Simulation summary

| crystal | symmetry | system | theory | remark | result |
|---|---|---|---|---|---|
| SiH3(NMe2) adsorbed on amorphous SiO2 with 4.1 OH per nm² | - | not dissociated, surface concentration 0.69E14 cm-2 | CCSD(T)-corrected RPA+rSE//r2SCAN+rVV10 | not checked against measurements; one small patch, and a learned potential made the glass; the surface is metastable, as it has a lower form | adsorption energy (negative if bound) -0.75 eV |
| the reaction Ir(CH2CHCH2)(CO)2* → Ir(CO)2* + CH2CHCH2* on Al/Ir-terminated IrAl(110) | - | - | RPBE//rev-vdW-DF2 | this method puts whole depositions too far uphill | reaction energy (each species adsorbed separately) -0.11 eV |
| anatase phase of TiO2 | - | film orientation: (001), biaxial strain: 0%, SG: I41/amd | DFT (LDA) | not checked against measurements | calculated band gap 2.11 eV |
| InGaZnO4 in the amorphous state | - | O atom (of a hydroxyl; neighbours Zn at 1.95 Å (which has 4 O), Zn at 2.17 Å (4 O), In at 2.27 Å (6 O); H at 0.972 Å; 0.97 Å from the defect) at interstitial H (charge -1; as a hydroxyl; nearest metals Zn at 2.3 Å, In at 2.4 Å, Zn at 2.4 Å, Zn at 2.5 Å and Zn at 2.8 Å) | r2SCAN ΔSCF | a learned potential made the glass; it may ionize in a larger cell; metals trap two of the electrons, and in HSE06 such forms are almost never as stable as charge +1; includes a lasting rearrangement of the glass; without the cell's charged background, about 0.2 eV higher per unit of positive charge | core-level O 1s binding-energy shift (relative to its element's mean in the defect-free film) 1.67 eV |
| reaction Rh(CH2CHCH2)(CO)2(g) + 2 Al(CH3)2Cl(g) → RhAl(s) + Al(CH3)Cl2(g) + CH3CHCH2(g) + 3/2 C2H2(g) + 2 CO(g) + 5/2 H2(g) | - | - | CCSD(T) with measured sublimation enthalpies and rev-vdW-DF2's formation energy of the solid | - | reaction enthalpy at 298 K 2.15 eV |
| Mn impurity at the hcp Ru (11-23)[1-100] symmetric tilt GB | - | substitutional at Ru site, 3.63 solute atoms/nm² | r2SCAN + Landauer transport | this method missed its lab check on pure metals' clean boundaries; what a magnetic solute adds depends strongly on the functional; may not be converged | specific resistance added to the clean boundary's -0.001 fΩ m²; specific resistance 0.649 fΩ m²; mean electron reflection probability 53.0 %; Landauer conductance per area 0.8174 ×10¹⁵ S/m² |
| gaseous IrO2Br⁺ | - | doublet, cation of: bromodioxoiridium | ωB97X-D3(BJ) | - | Hirshfeld charge on the Ir atom 0.77 e; Hirshfeld charge on each O atom -0.06 e; Hirshfeld charge on the Br atom 0.35 e; Hirshfeld spin population on the Ir atom 0.35; Hirshfeld spin population on each O atom 0.10; Hirshfeld spin population on the Br atom 0.45 |
| amorphous In-Ga-Zn-O (In:Ga:Zn = 1:1:2) | - | In atom (neighbours O at 2.09, 2.12, 2.20, 2.28 and 2.40 Å; nearest metal Zn at 3.21 Å; 2.24 Å from the defect) at an O vacancy (charge +1; the missing O was bonded to 2 In and 1 Ga; nearest metals Ga at 1.8 Å, In at 2.2 Å, In at 2.2 Å, Ga at 3.3 Å and Ga at 3.5 Å) | HSE06 on r2SCAN geometries | a learned potential made the glass; it may ionize in a larger cell; this form is never the stable one in HSE06 | net s spin on the atom (in its PAW sphere) 0.036 electrons; net p spin on the atom (in its PAW sphere) 0.022 electrons; net d spin on the atom (in its PAW sphere) 0.008 electrons |
| SiI4 adsorbate on a bare α-Al2O3(0001) slab | - | not dissociated, surface concentration 0.73E14 cm-2 | ωB97M-V//r2SCAN+rVV10 | not checked against measurements; at best metastable, as a reacted form is lower in r2SCAN+rVV10 | adsorption energy (negative if bound) -1.09 eV |
| gas-phase reaction GaCp → Ga + Cp | - | - | PBE0-D3(BJ) | - | Ga-C distance to the leaving ligand in the reactant 2.418 Å; total Wiberg-Mayer bond order to the leaving ligand 1.29; Bader charge on the leaving ligand in the reactant -0.50 e; electronic dissociation energy to unrelaxed fragments 381 kJ/mol |
| H_i in a-In-Ga-Zn-O (In:Ga:Zn = 4:1:1) | - | - | HISS | a learned potential made the glass; not checked against measurements; some of its traps are shallow in r2SCAN, and may ionise in a larger cell | standard deviation over sites of the energy as a hydroxyl beside two trapped electrons less that as a hydride (charge -1) 0.53 eV |
| process e⁻ + MoH(CO) → MoH⁻ + CO (DEA, gas phase) | - | - | CCSD(T)//ωB97X-D3(BJ) | not checked against measurements; a ground state's spin is unsure; spin-contaminated | thermochemical threshold energy at 0 K 0.27 eV |
| the gas-phase ion-pair formation e⁻ + WF5 → WF4⁺ + F⁻ + e⁻ | - | - | B2GP-PLYP-D3(BJ)//ωB97X-D3(BJ) | not checked against measurements | thermochemical threshold energy at 0 K 10.24 eV |
| Cl atom transfer from adsorbed SiH2Cl2 to the Si-terminated TaSi2(10-12) surface, leaving SiH2Cl* | - | - | RPBE//rev-vdW-DF2 | not checked against measurements | reaction energy (each species adsorbed separately) -0.50 eV |
| tetragonal (P42/nmc) Hf0.75Zr0.25O2 with Ga on 6.25% of the cation sites and compensating vacancies on 1.56% of the O sites | - | stress-free, one quasi-random Hf23Zr7Ga2O63 cell | DFT-HSE06 | the same calculation in r2SCAN+rVV10 missed its lab check; the tetragonal cell is distorted, and is tetragonal only on average; the cell is held, and may deform if free; functionals disagree widely | mean static permittivity (at fixed strain) 28.2; lowest principal static permittivity (at fixed strain) 19.1; middle principal static permittivity (at fixed strain) 29.0; highest principal static permittivity (at fixed strain) 36.3 |
| Si–O cleavage reaction Si(OSiH3)2(CH3)–OSiH3 + HF2⁻ + NH4⁺ in water (cluster model of low-κ OSG) | - | associative reaction path, 1 M etchant as a preformed complex, 3 added explicit waters | PBE0-D3(BJ)/SMD//B3LYP-D4 | this method missed its lab check; in ωB97M-V/SMD it lies below a neighboring minimum, so is no barrier from that side | Gibbs energy of the first transition state relative to the separated reactants (Si-F forms, 25 °C) 71.5 kJ/mol; Gibbs energy of the second transition state relative to the separated reactants (Si-O breaks and H transfer, 25 °C) 68.8 kJ/mol |
| HfO2 | Pca21 | vacancy of Hf, charge -1, spin 1/2, about C1 symmetry, nucleus: O with 1 O at 1.32 Å and 1 Hf at 2.40 Å, part of the defect and with the most spin | r2SCAN on HSE06 geometries | the state is in doubt; the electron may be partly the host's own | quadrupole coupling eQVzz/h of ¹⁷O 16.5 MHz; net spin on the atom (in its Voronoi cell) 0.587 electrons |
| Mn diffusing along the Cu(111)/TiN(111) CSL interface (N termination) | - | 4:3 lattice match, 30° rotation, strains of -2.4% and -2.4% in TiN | DFT-r2SCAN | this method missed its lab check; an idealized interface | migration barrier of the pair of substitutional Mn and a vacancy on Cu sites (along [-101]) 0.84 eV; migration barrier of the pair of substitutional Mn and a vacancy on Cu sites (along [1-21]) 0.84 eV |
| gaseous Ir(C5Me5)(C2H4)⁺ | - | doublet, cation of: (ethylene)(pentamethylcyclopentadienyl)iridium | ωB97X-D3(BJ) | - | shortest Ir-C distance (center to ligand) 2.100 Å; longest Ir-C distance (center to ligand) 2.219 Å; C2H4-Ir-C5Me5 angle 148 degrees |
| Ga-substituted 3C-SiC (F-43m, 0.926% of the C sublattice, dopant concentration 4.5×10²⁰ cm⁻³) | - | non-SOC calculation, ordered array of neutral impurities, host at its undoped r2SCAN lattice constants | DFT-r2SCAN | not checked against measurements | shift on doping of the lowest level into which the valence band edge splits (majority spin) -0.077 eV; spectral weight of the lowest level into which the valence band edge splits (majority spin) 85 %; shift on doping of the second-lowest level into which the valence band edge splits (majority spin) 0.791 eV; spectral weight of the second-lowest level into which the valence band edge splits (majority spin) 12 % |
| Ga-site-doped GaN (P63mc, [Zn]/([Zn]+[Ga]) = 6.25%, N_Zn = 2.7×10²¹ cm⁻³) | - | non-SOC calculation, ordered array of neutral impurities, host at its undoped r2SCAN lattice constants | DFT-r2SCAN | not checked against measurements | Fermi level below the valence band edge (undoped host with as many holes in rigid bands) 0.269 eV; density of states at the Fermi level (undoped host with as many holes in rigid bands) 1.6e+22 per eV per cm³ |
| cyclic CH2CH2CH2CHCH adsorbed on Al-terminated Al3Ta(110) | - | - | optB88-vdW//rev-vdW-DF2 | the same calculation in rev-vdW-DF2 missed its lab check | adsorption energy (negative if bound) -0.69 eV; formation energy (against CH4(g) and H2(g)) 4.11 eV |
| fluorinated (111) surface of cubic bixbyite In2O3, 3.4 F atoms/nm² | - | reaction In* + 3 F* + PMe3(g) → In vacancy + InF3(PMe3)(g) at a top In atom (originally bonded to 3 O and 3 F), surface area of 1.78 nm² per cell | r2SCAN+rVV10 | not checked against measurements | overall reaction energy per atom removed 4.90 eV |
| Ne + Pb system (two neutral atoms in free space) | - | lowest electronic state found, relative to the separated-atom limit | scalar-relativistic LDA | not checked against measurements | interaction energy (0.6 Å apart) 705.4 eV; interaction energy (0.7 Å apart) 415.7 eV; interaction energy (0.8 Å apart) 257.2 eV |
| distorted, bare (100) slab of cubic TaN | - | C atom (bonded to 2 H, O and C) of intact adsorbed EtOH, adsorbed at an areal density of 0.65/nm² | r2SCAN on r2SCAN+rVV10 geometries | the thin slab distorts; the surface is metastable, as it has a lower form; the hole is probably overscreened in this small cell | Bader charge of C (with the core hole, counting its charge) -0.62 e; adsorbate's gain of Bader electrons with the core hole (which overstates the charge transfer) 0.49 |
| polar Pca2₁ phase of HfO2 with 3.12 cat.% Ti | - | at zero stress, single quasirandom Hf31TiO64 supercell without domain walls, tensor axes: 1 long axis, 3 along P (P = 0 in fluorite) | r2SCAN+rVV10 | not checked against measurements | piezoelectric constant e33 -1.47 C/m²; piezoelectric constant e31 -1.85 C/m²; piezoelectric constant e32 -1.59 C/m²; piezoelectric constant e15 -0.31 C/m²; piezoelectric constant e24 0.65 C/m² |
| bare TiN(100) versus amorphous Al2O3 with 7.2 OH per nm² | - | initial uptake of bis(ethylbenzene)molybdenum after the inhibitor acetic acid (100 Pa; a full layer wherever it stays), P_prec = 10 Pa | transition-state theory on rev-vdW-DF2//r2SCAN+rVV10 (no better than guessing on published processes) | this method missed its lab check on sticking probabilities; first steps on ideal surfaces, not a film's selectivity; one patch of a glass that a learned potential made; the slab has a lower form; this approach missed its lab check on selectivity; uptake on Al2O3 is rough; uptake on TiN(100) is rough | log10 of the uptake rate on TiN(100) over that on Al2O3 (150 °C) -28.8; log10 of the uptake rate on TiN(100) over that on Al2O3 (250 °C) -23.5; log10 of the uptake rate on TiN(100) over that on Al2O3 (350 °C) -19.8 |
| flake-C10 adsorbed on Mo(321) | - | flake-C10: two fused rings of six bare carbon atoms | r2SCAN+rVV10//rev-vdW-DF2 | the same calculation in rev-vdW-DF2 missed its lab check | formation energy (against CH4(g) and H2(g)) 14.49 eV |
| the reaction CH3CHCH3* → CH3CCH3* + H* on Si/Ti-terminated C54-TiSi2(131) (axes a < b < c) | - | - | r2SCAN+rVV10//rev-vdW-DF2 | not checked against measurements | reaction energy (each species adsorbed separately) 0.25 eV |
| gas-phase reaction CH3N(CH3)CH2CHCH2 → N(CH3)2 + CH2CHCH2 | - | - | a collision-limit estimate on CCSD(T)//PBE0-D3(BJ) with Lindemann falloff | not checked against measurements; the program warned about an electronic state | log10 of an upper bound on the rate constant in s⁻¹ (300 °C, in 100 Pa of N2) -5.3 |
| P substituting for Si at the coincidence interface of tetragonal MoSi2(110) with Ti-terminated TiN(111) | - | one solute atom per 0.71 nm², matched at 4:9 surface cells, rotated by 0.1°, TiN strained by 0.9% and 0.6% | DFT-r2SCAN | this method missed its lab check; an idealized interface, with no sites tried inside the TiN; the conductor would break within itself first | Rice-Wang change in the work of separation per solute atom (negative if embrittling) (solute on the MoSi2 fracture surface) 0.23 eV; change in the work of separation per area (solute on the MoSi2 fracture surface) 0.05 J/m² |
| amorphous In-Ga mixed oxide with a molar In-to-Ga ratio of 1:1 | - | In atom (neighbours O at 2.09, 2.18, 2.19, 2.21, 2.22 and 2.42 Å; nearest metal Ga at 3.15 Å; 4.11 Å from the defect) at an O vacancy holding one H (charge 0; as H on metal; the missing O was bonded to 2 In and 1 Ga; nearest metals Ga at 1.8 Å, In at 2.3 Å, In at 2.6 Å, In at 3.7 Å and In at 3.7 Å) | LAK on r2SCAN geometries | not checked against measurements; a learned potential made the glass; it may ionize in a larger cell; the isotropic part lacks core polarization; this form is never the stable one in HSE06 | isotropic ¹¹⁵In hyperfine coupling 123 MHz; principal ¹¹⁵In hyperfine value (smallest in size) 121 MHz; principal ¹¹⁵In hyperfine value (middle in size) 121 MHz; principal ¹¹⁵In hyperfine value (largest in size) 128 MHz |